First-principles data

SrAg2 in Imma, (011) surface, ending in Ag over SrAg by r²SCAN => outer atoms move out from slab middle (Ag) -0.23 Å
Ca2NF in Fd-3m, (100) surface, ending in Ca over NF by r²SCAN => outer atoms move out from slab middle (Ca) -0.07 Å
tetragonal BiIn₂Te₄ (bismuth indium telluride) in P4/nnc, no. 126, (110) surface, outermost layer a half layer of Bi, subsurface Te by r²SCAN+rVV10 => outer atoms move out from slab middle (Bi) -0.56 Å
(10-14) hexagonal intermetallic YZnSn surface in P6₃/mmc, no. 194, outermost layer Zn, subsurface Sn by r²SCAN => outer atoms move out from slab middle (Zn) -0.51 Å
(111) monoclinic CuSiF₆·4H₂O surface in P2₁/c, no. 14, outermost layer F, subsurface 2 H by r²SCAN+rVV10 => outer atoms move out from slab middle (F) -0.03 Å
(001) Pt2Mo-type Ni₂V surface in Immm, no. 71, outermost layer Ni, subsurface V by r²SCAN => outer atoms move out from slab middle (Ni) -0.06 Å
(001) monoclinic C₈H₁₆FeN₄Na₂O₄S₂ surface in P2₁/c, no. 14, outermost layer 2 H (out of CH₂), subsurface C (out of CH₂), H, H, HN, H, H, CO, C, S, HO, N, C, Na₂Fe, C, N, HO, S, C, CO, H, H, HN, H, H, CH₂, CH₂ and H by r²SCAN+rVV10 => outer atoms move out from slab middle (H) -0.07 Å
Y2PtS in Cmcm, (010) surface, ending in S over Y by r²SCAN => outer atoms move out from slab middle (S) 0.08 Å
MnRuO4 in I41md, (100) surface, ending in O over MnRuO2 by r²SCAN => outer atoms move out from slab middle (O) 0.03 Å
(110) full-Heusler SnMnCo₂ surface, outermost layer SnMnCo2, subsurface SnMnCo2 by r²SCAN => outer atoms move out from slab middle (Co) 0.04 Å, outer atoms move out from slab middle (Mn) -0.11 Å, outer atoms move out from slab middle (Sn) 0.12 Å
orthorhombic La₂ZrS₅ (lanthanum zirconium sulfide) in Pnma, no. 62, (100) surface, outermost layer ZrS, subsurface 2 S by r²SCAN => outer atoms move out from slab middle (Zr) -0.76 Å, outer atoms move out from slab middle (S) 0.03 Å
Au3SnP7 in P21/m, (001) surface, ending in 3 Au over 3 P by r²SCAN => outer atoms move out from slab middle (Au) -0.42 Å
RuB2 in Pmmn, (010) surface, ending in half a plane of Ru over B by r²SCAN => outer atoms move out from slab middle (Ru) -0.30 Å
(110) AlNaSi₂O₆ jadeite surface, outermost layer O, subsurface AlO by r²SCAN => outer atoms move out from slab middle (O) 0.08 Å
Rh2GeSb in Pmc21, (110) surface, ending in GeSb over Rh by r²SCAN => outer atoms move out from slab middle (Sb) 0.07 Å, outer atoms move out from slab middle (Ge) -0.45 Å
(011) orthorhombic Co₂TeO₃F₂ surface in Pnma, no. 62, outermost layer O, subsurface Te by r²SCAN+U => outer atoms move out from slab middle (O) -0.07 Å
orthorhombic Na₂CdCl₄ (sodium cadmium chloride) in Pbam, no. 55, (010) surface, outermost layer Cl, subsurface Na by r²SCAN => outer atoms move out from slab middle (Cl) -0.11 Å
(011) orthorhombic intermetallic VAu₂ surface in Immm, no. 71, outermost layer a half layer of V, subsurface Au by r²SCAN => outer atoms move out from slab middle (V) -0.33 Å
(101) tetragonal intermetallic V₃Cr₂Ga surface in P4/mmm, no. 123, outermost layer VCr, subsurface VGa by r²SCAN => outer atoms move out from slab middle (V) 0.02 Å, outer atoms move out from slab middle (Cr) -0.08 Å
(111) L12 Co₃V surface, outermost layer Co3V, subsurface Co3V by r²SCAN => outer atoms move out from slab middle (Co) -0.03 Å, outer atoms move out from slab middle (V) -0.02 Å
ScO in Pmmn, (101) surface, ending in 2 O over O by r²SCAN => outer atoms move out from slab middle (O) -0.11 Å
Ca3Mn2O7 in Cmc21, (110) surface, ending in O (out of CaO) over Ca (out of CaO) and O by r²SCAN+U => outer atoms move out from slab middle (O) -0.15 Å
orthorhombic Sc₆Ru₅Si (scandium ruthenium silicide) in Cmmm, no. 65, (100) surface, outermost layer Sc₆Ru₅Si, subsurface Sc₆Ru₅Si by r²SCAN => outer atoms move out from slab middle (Si) -0.11 Å
hexagonal Ta₂V₃Si (tantalum vanadium silicide) in P6₃/mmc, no. 194, (10-10) surface, outermost layer a half layer of Si, subsurface 2 V by r²SCAN => outer atoms move out from slab middle (Si) -0.29 Å